Within derived from the RPA on formation and cohesion (on PBEsol's orbitals), Li₂Ca₅B₂N₆ (space group P2/m) is found to have an E_form(RPA) normalised by the number of N atoms of -2.47 eV.
SrBeSi2N4 (space group P-62c) was studied in derived from the RPA on formation and cohesion (on PBEsol's orbitals), where its E_form(RPA) normalised by the number of N atoms equals -2.65 eV.
Li₄CrN₃ (space group C2/m) was studied in derived from the RPA on formation and cohesion (on PBEsol's orbitals), where its E_form(RPA) normalised by the number of N atoms equals -1.71 eV.
Within derived from the RPA on formation and cohesion (on PBEsol's orbitals), LiSr2Mg2N3 (space group P3m1) is found to have an E_form(RPA) normalised by the number of N atoms of -1.80 eV.
delafossite-type CuNbN₂ was studied in derived from the RPA on formation and cohesion (on PBEsol's orbitals), where its E_form(RPA) normalised by the number of N atoms equals -0.78 eV.
Li10N3Br (space group P-6m2) was studied in derived from the RPA on formation and cohesion (on PBEsol's orbitals), where its E_form(RPA) normalised by the number of N atoms equals -2.94 eV.
Within derived from the RPA on formation and cohesion (on PBEsol's orbitals), alpha-Li₃N is found to have an E_form(RPA) normalised by the number of N atoms of -1.72 eV.
Within derived from the RPA on formation and cohesion (on PBEsol's orbitals), La3Nb2N6 (space group I4/mmm) is found to have an E_form(RPA) normalised by the number of N atoms of -2.43 eV.
BeGeN₂ (space group Pmc2₁) was studied in derived from the RPA on formation and cohesion (on PBEsol's orbitals), where its E_form(RPA) normalised by the number of N atoms equals -1.45 eV.
Li₂SnN₂ (space group P-3m1) was studied in derived from the RPA on formation and cohesion (on PBEsol's orbitals), where its E_form(RPA) normalised by the number of N atoms equals -0.86 eV.
tetragonal CsN₃ was studied in derived from the RPA on formation and cohesion (on PBEsol's orbitals), where its E_form(RPA) normalised by the number of N atoms equals -0.03 eV.